DFT results

We ran r²SCAN on Sc2Ga3HO6F [P2/m] and found that its bulk elastic modulus is 44 GPa.